Computed values

Within rev-vdW-DF2, adsorbed N on Si-terminated tetragonal MoSi2(112) (1.2 × 10¹⁴ N atoms/cm², lowest-energy position) is found to have a nearest N–Mo separation of 2.22 Å.